DFT results

ReSTe (I-4m2, #119), neutral antisite Re on the S sublattice, 24-atom supercell, referenced to the pure elements by WC (remark: doubtful: it includes the strain energy of another functional's geometry) → defect formation enthalpy ΔHf 5.58 eV
Al3PAsSb (Cm), neutral Al on the Sb site (Al_Sb), supercell size: 54 atoms, reference: pure elements by r2SCAN+D3(BJ) (remark: doubtful: it includes the strain energy of another functional's geometry) → defect formation enthalpy ΔHf 2.80 eV
Zr3HfCN3 (R3m), neutral interstitial N (N_i), supercell size: 32 atoms, reference: pure elements by MACE-MPA-0 (machine-learned potential) → defect formation enthalpy ΔHf 2.20 eV
SnPtS3Se (Ima2), neutral Sn interstitial, 24-atom cell, from the pure elements by revTPSS (remark: doubtful: it includes the strain energy of another functional's geometry) → defect formation enthalpy ΔHf 0.31 eV
GaAl3B2N6 (Cm), neutral Ga-on-B antisite (site 1 of 2), 36-atom cell, from the pure elements by DFT (LDA) (remark: doubtful: it includes the strain energy of another functional's geometry) → defect formation enthalpy ΔHf 0.78 eV
MoVS2Se2 (P3m1), neutral Mo vacancy, 24-atom cell, from the pure elements by DFT (LDA) (remark: doubtful: it includes the strain energy of another functional's geometry) → defect formation enthalpy ΔHf 5.95 eV
AlGa3InP5 (R3m), neutral missing P atom (V_P) (site 3 of 5), supercell size: 40 atoms, reference: pure elements by r2SCAN+D3(BJ)-ATM (remark: doubtful: it includes the strain energy of another functional's geometry) → defect formation enthalpy ΔHf 4.43 eV
TiS2 (titanium(IV) sulfide) (P-3m1), neutral interstitial Ti (Ti_i), Ti-rich environment, 27 atoms per supercell by PBE+D3(BJ) → defect formation enthalpy ΔHf -3.00 eV